We ran r2SCAN+rVV10 on the reaction O-H* + SiH(NMe2)3 → O-Si(NMe2)3* + H2 (first ligand exchange) on a-SiO2 slab with a surface OH concentration of 4.1 per nm² (1.45 nm² supercell) (remark: this method missed its lab check on barriers; one patch of a glass that a learned potential made) and found that its forward barrier from the adsorbed state is 1.75 eV, its ETS relative to the separated reactants is 0.46 eV and its reverse activation energy relative to the adsorbed products is 2.20 eV.
We ran HSE06-D3(BJ)//r2SCAN+rVV10 with a ωB97M-V cluster correction on the etch step (*Si)SiCl3 + H2O(g) → *SiH + SiCl3(OH)(g) (H2O breaking the last Si-Si back bond) on H-terminated Si(111) (one H per surface Si atom) (1.15 nm² surface cell) (remark: r2SCAN+rVV10 missed its lab check on barriers) and found that its forward barrier from the adsorbed state is 1.92 eV, its barrier height relative to the separated reactants is 1.74 eV, its reverse activation energy relative to the adsorbed products is 2.66 eV and its max(E_later − E_earlier) over all pairs of states on the reaction pathway, desorption included is 1.92 eV.
We ran rev-vdW-DF2//r2SCAN+rVV10 on the reaction [CHO2]* + MoCl5 → Cl* + [CHO2]MoCl4* at a full inhibitor layer of HCOOH (bound by HCOOH → CHO2* + ½ H2; 7.2 per nm²) on bare Mo(110) (1.54 nm² cell) (remark: not checked against measurements; from a constrained structure, not a true saddle; the adsorbed precursor is ionized, so this holds only at about one per cell; the constraint may raise the top) and found that its activation energy Ea referenced to the adsorbed state is 1.08 eV.
We ran rev-vdW-DF2//r2SCAN+rVV10 on the reaction MoCl4* + H2 → MoHCl3* + HCl on amorphous Si3N4 surface with 4.3 NH2 and 4.3 NH groups per nm² after MoCl5 reacts with N-H* to form N-MoCl4* and release HCl (1.16 nm² supercell) (remark: not checked against measurements; its edge-sharing tetrahedra may be unusually reactive; one patch of a glass that a learned potential made; the precursor's own reaction is doubtful; the slab has a lower form) and found that its activation energy Ea referenced to the adsorbed state is 0.91 eV, its TS energy relative to separated reactants is 0.83 eV, its reaction energy to the fully separated products, referenced to the separated reactants is 0.95 eV and its ΔE, separated reactants → separated products, annealed surface is 0.70 eV.
When the etch step (*Ge)(*GeH)(*Si)SiH + Cl2(g) → (*Ge)(*Si)SiHCl + *GeHCl (Cl2 breaking the Si-Ge dimer bond) on Si0.5Ge0.5(100)-(2×1), with one H on each dimer atom (at a site where one Si atom starts bonded to H at 1.49, Si at 2.36, Ge at 2.40, Ge at 2.45 Å, 1.22 nm² cell) is calculated with HSE06-D3(BJ)//r2SCAN+rVV10 with a ωB97M-V cluster correction (remark: r2SCAN+rVV10 missed its lab check on barriers; a lower path may exist; one random arrangement of the alloy), the activation energy Ea, referenced to the adsorbed state is 0.76 eV, the TS energy relative to separated reactants is 0.61 eV, the transition-state energy relative to the final state, ETS − EFS is 3.97 eV and the Ea,overall (largest rise from any state to a later one) is 0.76 eV.
We ran HSE06-D3(BJ)//r2SCAN+rVV10 on the reaction Cl* + H* → HCl(g) (recombinative desorption) at the two atoms of one dimer (Si-Cl and Si-H) on otherwise clean (2×1)-Si(001) with a lone C atom right below the active site (2.36 nm² surface cell) (remark: r2SCAN+rVV10 missed its lab check on barriers; no saddle was found) and found that its reaction barrier is 3.11 eV.
When the reaction H* + H* → H2(g) (recombinative desorption) at neighbouring atoms of two dimers in one row (Ge-H and Ge-H) on H-covered Ge(001)-2×1, with one C atom as the first atom's partner in its dimer (2.56 nm² cell) is calculated with HSE06-D3(BJ)//r2SCAN+rVV10 (remark: r2SCAN+rVV10 missed its lab check on barriers), the reaction barrier is 1.77 eV and the reverse activation energy from the adsorbed products is 0.21 eV.
When the reaction Hf(NEtMe)4 → HfC12H32N4(H)* (in which the surface's O-H bond parts, with what it took from the surface in brackets; Hf(NEtMe)4 = tetrakis(ethylmethylamido)hafnium) at a full inhibitor layer of acetylacetone (enol) (bound by Hacac + OH* → C5H7O2* + H2O; 3.3 per nm²), less one molecule per cell, on amorphous HfO2 with 6.7 OH per nm² (1.19 nm² cell) is calculated with HSE06-D3(BJ)//r2SCAN+rVV10 (remark: not checked against measurements; crowded by its periodic images; one patch of a glass that a learned potential made), the activation energy Ea referenced to the adsorbed state is 1.19 eV.